Calculated properties

DFT (PBE) gives a neutral missing Co atom (v<sub>Co</sub>) in titanium cobalt silicide (TiCoSi) [P31m] (cell size N<sub>atoms</sub> = 27) an average displacement of first-nearest-neighbor atoms away from the defect site of 0.004 Å and a largest atomic shift in the host crystal of 0.091 Å.
DFT-LDA predicts that a Sb-on-S substitution (Sb<sub>S</sub>) (site 1 of 3) in Pb<sub>4</sub>SnS<sub>3</sub>Te<sub>2</sub> [Fmm2] (substitution level 1/9) has a computed electronic gap between occupied and empty levels of 0.000 eV.
MEAM (force field) predicts that a (110)-oriented B2 PtAl surface (19.7-Å-thick slab) has a surface energy γ of 1.85 J/m².
DFT (PBEsol) predicts that hafnium zirconium titanium silicide (HfZrTi<sub>2</sub>Si<sub>4</sub>) [Pm] has a unit-cell edge length a of 5.121 Å, a cell length b of 3.692 Å, a c-axis lattice parameter of 6.671 Å, a crystal density of 6.291 g/cm3, an average nearest-neighbor distance ⟨d<sub>NN</sub>⟩ of 2.519 Å and a mean interatomic distance between hafnium and its 7 nearest neighbouring atoms of 2.738 Å.
revPBE+D3(BJ) gives a (11-20)-oriented Si<sub>2</sub>CGe surface [R3m] (5.3-Å-thick slab) a workfunction of 5.08 eV.
DFT (PBE) predicts that a two-dimensional (2D) nanosheet of manganese bismuth telluride (MnBi<sub>2</sub>Te<sub>4</sub>) has a max. atomic spin moment m<sub>s</sub> of 4.106 μB.
PET-OMAD-S (machine-learned potential) predicts that a neutral missing Pd atom (v<sub>Pd</sub>) in strontium palladium germanide (SrPd<sub>2</sub>Ge<sub>2</sub>) [I4/mmm] (25-atom simulation cell, with respect to the elemental phases) has an energy of formation of 1.47 eV.
DFT (PBEsol) gives YPtCd [I4mm] a ΔH<sub>f</sub> of -0.74 eV/atom.
DFT (PBE) gives Ga substituting for Cd in Mg2CdZnO4 [P4mm] (1 in 4) a unit-cell edge length a of 3.025 Å, a c-axis lattice parameter of 9.729 Å, a mean distance between the dopant and its 6 nearest neighbours of 2.137 Å and an atomic volume change ΔΩ/Ω<sub>0</sub> of 0.886 %.
DFT-LDA gives a neutral missing Se atom (v<sub>Se</sub>) in Hg<sub>2</sub>SSe [P3m1] (biaxially strained by -0.75% in the (0001) plane, cell of 36 atoms) a computed electronic gap between occupied and empty levels of 0.000 eV.
PBE+D3 predicts that the (11-20) surface of Ga5P2As3 [R3m] (6.0 Å film) has an ionization energy of 5.06 eV.
PBEsol+D3 gives Bi<sub>2</sub>SbAsSeTe<sub>5</sub> [Pm] (remark: doubtful: it includes the strain energy of another functional's geometry) an alloy formation enthalpy from the P2/m parent compounds Bi<sub>2</sub>Sb<sub>2</sub>SeTe<sub>5</sub> and Bi<sub>2</sub>As<sub>2</sub>SeTe<sub>5</sub> of -0.833 meV per atom.
DFT (PBEsol) gives the La-Cu-Ni compound LaCu<sub>3</sub>Ni<sub>2</sub> [Cmmm] an average volume per atom of 14.5 A^3/atom.
DFT (PBEsol) predicts that a (100)-oriented GeSiO<sub>4</sub> surface [Pmn2<sub>1</sub>] (5.6-Å-thick slab) has a CBM depth below vacuum of 5.28 eV.
DFT-LDA gives a (100) slab of stishovite (silicon(IV) oxide) (10.6-Å-thick slab) a CBM depth below vacuum of 4.18 eV. Experiment gives SiO2 (amorphous) an electron affinity of 0.9 eV (300 K, approximate).
DFT-LDA predicts that a (11-20)-oriented TiSi<sub>3</sub>C<sub>4</sub> surface [P3m1] (7.8-Å-thick slab) has a CBM depth below vacuum of 4.16 eV.
DFT (PBE) gives a (001) slab of Pd-Ni compound Pd<sub>2</sub>Ni<sub>3</sub> [C2/m] (16.4-Å-thick slab) a surface energy γ of 1.79 J/m².
rev-vdW-DF2 gives a neutral Sb-site vacancy in GeBiSbTe4 [R3m, no. 160] (28 atoms per supercell, pure elements as reference) an energy of formation of 1.67 eV.
AM05 gives the Cu-Zn-Al compound CuZnAl<sub>4</sub> [I422] a softest optical mode frequency at q = 0 (negative if unstable) of 126.2 cm-1.
DFT (PBEsol) gives the (11-20) surface of PtCoO2 [R-3m] (4.2 Å film) a magnetic moment of 0.30 μB per atom.
DFT (PBEsol) gives a (100)-oriented GaSbP<sub>2</sub> surface [Ima2] (9.6-Å-thick slab) a surface energy γ of 0.74 J/m².
DFT (PBEsol) predicts that a neutral missing N atom (v<sub>N</sub>) (site 3 of 4) in tungsten molybdenum nitride (WMo<sub>7</sub>N<sub>8</sub>) [Pmm2] (32-atom simulation cell, with respect to the elemental phases) has an energy of formation of 1.69 eV.
DFT (PBEsol) gives a (11-20) slab of europium zinc phosphide (EuZn<sub>2</sub>P<sub>2</sub>) [P-3m1] (8.0-Å-thick slab) a surface energy γ of 0.91 J/m².
HSE06@PBE predicts that a (10-10) slab of aluminum indium nitride (Al<sub>5</sub>InN<sub>6</sub>) [P31m] (4.8-Å-thick slab) has a computed VBM–CBM gap of 2.83 eV.